Simulation summary

crystal & system & functional & remark & result \\
\hline
Mo on B's site in free-standing monolayer h-BN & - & dielectric-dependent range-separated hybrid r2SCAN & the electrons may not be bound; such values missed their lab check & (0/−1) defect level above the top of the valence band 6.33 eV; absolute (0/-1) transition level (vacuum level = 0) -1.51 eV \\
Ru(C2H5)Cp(CO)2 adsorbed on Ru(10-15) precovered with 5.9 O per nm² & 1.69 nm² cell & rev-vdW-DF2 & the layer rearranges into a higher form than its reference, and a lower one may exist; the search may have missed a lower arrangement of the layer & net charge of the adsorbed species by Bader analysis -0.81 e; adsorption-induced work function change -0.44 eV; highest harmonic vibrational frequency of the adsorbate 3143 1/cm \\
gas-phase ion-pair formation e⁻ + GeCl2(NEtMe) → GeCl(NEtMe)⁺ + Cl⁻ + e⁻ & - & ωB97M-V//ωB97X-D3(BJ) & not checked against measurements & thermodynamic threshold energy at 0 K 6.61 eV \\
the gas-phase reaction Ni(CO)3(SMe2) → Ni(CO)3 + Me2S & - & a collision-limit estimate on ωB97M(2)//PBE0-D3(BJ) & not checked against measurements & log10(k∞,max/s⁻¹) at 200 °C 4.4; log10(k∞,max/s⁻¹) at 300 °C 6.8; log10(k∞,max/s⁻¹) at 400 °C 8.5 \\